## NaCoO2 (P4/nmm)
HSE06 results
remark: not the ground state
total magnetic moment per atom: 1.0 μ_B/atom

## Cd2MgSe2Te (Immm, no. 71)
SevenNet-0 (machine-learned potential) results
volume per atom: 25 A^3/atom

## HfTiMo2 (Fm-3m, no. 225)
HSE06 results
remark: doubtful: it includes the strain energy of another functional's geometry
ΔHf: 0.1 eV atom⁻¹

## V4IBr7 (P3m1)
BEEF-vdW results
remark: not the ground state
ΔHf: -1.0 eV atom⁻¹

## chalcopyrite AgGaS2 (I-42d)
HSE06 results
unit-cell edge length a: 5.770 Å
c-axis length: 10.46 Å
density ρ: 4.609 g cm⁻³
mean nearest-neighbour distance: 2.361 Å
average distance from S to its 4 nearest neighbors: 2.431 Å
experiment: a = 5.757 Å, density 4.58 g/cm³

## Al3As2N (Cmc21, no. 36)
B1WC results
calculated band-gap energy: 2.4 eV

## Pb4CdSnS6 (P-3m1)
PBEsol results
remark: without LO-TO splitting
highest phonon wavenumber at q = 0 (without LO–TO splitting): 240 cm-1

## monoclinic InSe (C2/m), +2.25% shear strain between [010] and [100]
HSE06+D3(BJ) results
calculated band-gap energy: 1.4 eV
experiment: unstrained InSe (γ, R3m): band gap 1.29 eV

## L12 Pt3Ag (Pm-3m, no. 221), -1% strain applied along the [110] axis
PBEsol results
mean Fermi speed: 4.324 10⁵ m/s
energy difference ΔE with respect to the unstrained lattice: 0.972 meV atom⁻¹
σ (uniaxial, tension positive): -2.151 GPa

## PdPt2Cu (P4/mmm, no. 123)
RPA@r2SCAN results
excess enthalpy over a mechanical mixture of Pm-3m Pd3Cu and Pm-3m Pt3Cu: 4.925 meV atom⁻¹

## PtCu3 (Pm-3m, no. 221)
BEEF-vdW results
density of states N(E) averaged over approximately EF ± 0.4 eV: 0.442 states/eV per atom

## AgAuCl4 (C2/c, no. 15)
r2SCANh results
calculated band-gap energy: 1.5 eV

## Ag2CdSiS4 (Pmn21, no. 31)
PBEsol results
harmonic mean of the directional hole effective masses: 0.847 mₑ
Voigt–Reuss–Hill shear modulus: 17.98 GPa
aggregate Young's modulus Y (VRH): 49.46 GPa
Hill-averaged Poisson ratio: 0.375
longitudinal wave speed cL in a polycrystal: 4.386 km s⁻¹
polycrystalline transverse sound velocity: 1.961 km s⁻¹

## Sr2CoZnO2Se2 (P3m1, no. 156)
v2-sregTM results
remark: not the ground state
maximum spin magnetic moment on a single atom: 2.440 μB

## Sc3Sn (P63/mmc, no. 194)
CHGNet 0.3.0 (machine-learned potential) results
remark: without LO-TO splitting
highest phonon wavenumber at q = 0 (without LO–TO splitting): 176 cm-1

## Ni5SiP (P4/mmm, no. 123)
HSE06 results
density of states N(E) averaged over approximately EF ± 0.2 eV: 0.370 states/eV per atom